[HSE06] trivalent silicon defect bonded to three oxygen atoms near the SiO₂/Si(001) interface in model 4, 3.8 angstroms inside the SiO₂ (amorphous) from interface 1 (remark: one site in one model; one charge is only metastable; this method missed its lab check): thermodynamic transition level ε(+1/0) relative to the Si valence band maximum = 1.26 eV, distance of the (+1/0) trap level below EC of Si = -0.13 eV, +1/0 trap level above the valence band edge of amorphous SiO₂ = 4.74 eV, Ec − E(+1/0), amorphous SiO₂ = 2.73 eV, thermodynamic transition level ε(0/-1) relative to the Si valence band maximum = 2.09 eV, distance of the (0/-1) trap level below EC of Si = -0.96 eV
[TASK] near-interface N vacancy in Si₃N₄/Si(111), within a-Si₃N₄, 1.2 Å beyond interface 2, first shell of 3 Si (remark: one site in one model; the same calculation in HSE06 missed its lab check): thermodynamic transition level ε(+1/0) relative to the Si valence band maximum = 0.21 eV, thermodynamic transition level ε(0/-1) relative to the Si valence band maximum = 0.88 eV
[r2SCAN] trivalent Si center back-bonded to two N atoms and one O atom near the Si(001)/Si₄O₅N₂ interface, 1.9 angstroms inside the Si₄O₅N₂ (amorphous) from interface 1 (remark: one site in one model; one charge is only metastable; the same calculation in HSE06 missed its lab check): thermodynamic transition level ε(0/-1) relative to the Si valence band maximum = 1.36 eV
[TASK] near-interface V_O in a Hf₀.₅Zr₀.₅O₂/SiO₂/Si(001) heterostructure, 1.7 Å into the amorphous SiO2 from interface 3, the second interface of SiO2 with Hf0.5Zr0.5O2, at a site bonded to 2 Si (remark: one site in one model; one charge is only metastable; not converged with the cell's size; the same calculation in HSE06 missed its lab check): thermodynamic transition level ε(+2/0) relative to the Si valence band maximum = -0.18 eV
[r2SCAN] Si dangling bond back-bonded to three Si atoms near the HfO₂/Si(001) interface, in the silicon layer, 0.7 Å away from interface 2 with HfO₂, bottom (001) face (remark: one site in one model; one charge is only metastable; the same calculation in HSE06 failed its lab check): thermodynamic transition level ε(+1/0) relative to the Si valence band maximum = -0.42 eV, thermodynamic transition level ε(0/-1) relative to the Si valence band maximum = -0.15 eV
[TASK] interstitial hydrogen near the interfaces of a HfO₂/SiO₂ bilayer dielectric on Si(110), 1.7 Å into the amorphous HfO2 from interface 3, the second interface of SiO2 with HfO2, bonded to 1 O at charge +1, bonded to 2 Hf at charge -1 (remark: one site in one model; one charge is only metastable; the same calculation in HSE06 missed its lab check): thermodynamic transition level ε(+1/0) relative to the Si valence band maximum = 3.28 eV, thermodynamic transition level ε(+1/-1) relative to the Si valence band maximum = 1.08 eV, thermodynamic transition level ε(0/-1) relative to the Si valence band maximum = -1.11 eV
[r2SCAN] interstitial H in the Si₂N₂O/Si(001) interface region, 4.5 Å from interface 2 in a-Si₂N₂O, bonded to 1 N for q = +1 and to 2 Si for q = -1 (remark: one site in one model; one charge is only metastable; its depth differs with its charge; the same calculation in HSE06 missed its lab check): thermodynamic transition level ε(+1/0) relative to the Si valence band maximum = 3.58 eV, thermodynamic transition level ε(+1/-1) relative to the Si valence band maximum = 1.61 eV